Crystal & Space group & Method & Mean electron effective mass [m_e] \\
\hline
La4Ni3PtBi4 & P-43m & mTASK & 0.05 \\